DFT results

We ran r2SCAN + SOC on VMo3Se8 (P-6m2) and found that its magnetic anisotropy constant is -0.25 MJ/m³ and its magnetic anisotropy energy is -0.39 meV per magnetic atom.
When In₄IrRhLa₂ (#38) is calculated with r2SCAN meta-GGA, the elastic constant (C11) is 99.2 GPa, the elastic constant (C12) is 88.1 GPa, the elastic constant (C13) is 64.6 GPa, the elastic constant (C22) is 130 GPa, the elastic constant (C23) is 57.5 GPa and the elastic constant (C33) is 130 GPa.
When Al₃OsU₂ (#194) is calculated with r2SCAN meta-GGA, the colour CIELAB (L*) is 82, the colour CIELAB (a*) is -1, the colour CIELAB (b*) is 3 and the colour CIELAB (C*) is 3.
When Al₄GaFe₇ (#164) is calculated with r2SCAN meta-GGA, the electrons per atom (filled shells, Al 3p) is 2.5 and the band centre from the Fermi level (filled shells, Al 3p) is -4.03 eV.
When PuY₂Cs₃Te₆ (#12) is calculated with HSE06 hybrid DFT, the calculated band gap is 1.73 eV.
When Al₁₆Mg₁₃ (#217) is calculated with r2SCAN meta-GGA, the permittivity at 633 nm (ε1) is -43 and the permittivity at 633 nm (ε2) is 29.
We ran r2SCAN meta-GGA on GaRuMg (#38) and found that its interband ε2 (0.5 eV) is 18, its interband ε2 (0.75 eV) is 21, its interband ε2 (1 eV) is 20, its interband ε2 (1.25 eV) is 18, its interband ε2 (1.5 eV) is 17 and its interband ε2 (2 eV) is 17.
When C8H7ClN2 (C2/c) is calculated with r2SCAN+rVV10, the electron mass (along b) is 3.1 m_e, the electron mass (at 18° from a) is 7.3 m_e and the electron mass (at 18° from the normal to the ab plane) is 14 m_e.